{"formula": "isolated neutral Na–Lu atom pair", "case": "lowest state found, referenced to the free atoms", "xc": "scalar-relativistic r²SCAN", "remark": "not checked against measurements", "two-body interaction energy at 0.25 Å separation [eV]": 7471.7, "two-body interaction energy at 0.3 Å separation [eV]": 4796.1, "two-body interaction energy at 0.35 Å separation [eV]": 3171.4, "two-body interaction energy at 0.4 Å separation [eV]": 2183.1, "two-body interaction energy at 0.45 Å separation [eV]": 1554.3, "two-body interaction energy at 0.5 Å separation [eV]": 1130.8}
{"formula": "isolated neutral Fe–Nb atom pair", "case": "lowest state found, referenced to the free atoms", "xc": "scalar-relativistic MP2", "remark": "not checked against measurements; less sure, as one determinant describes the pair poorly; far from CCSD(T), as second order isn't enough", "two-body interaction energy at 1.3 Å separation [eV]": 7.806, "two-body interaction energy at 1.5 Å separation [eV]": -6.088, "two-body interaction energy at 1.6 Å separation [eV]": -5.996}
{"formula": "an isolated pair of neutral N and Sc atoms", "case": "lowest electronic state found, relative to the separate atoms", "xc": "scalar-relativistic MP2", "remark": "not checked against measurements; the basis may hold a barely bound electron too tightly", "two-body interaction energy at 0.5 Å separation [eV]": 386.9}
{"formula": "isolated neutral K–Hg atom pair", "case": "lowest state found, referenced to the free atoms", "xc": "scalar-relativistic LDA", "remark": "not checked against measurements", "two-body interaction energy at 1.3 Å separation [eV]": 49.82, "two-body interaction energy at 1.4 Å separation [eV]": 34.20, "two-body interaction energy at 1.5 Å separation [eV]": 23.76, "two-body interaction energy at 1.6 Å separation [eV]": 16.72, "two-body interaction energy at 1.8 Å separation [eV]": 8.578, "two-body interaction energy at 2 Å separation [eV]": 4.572}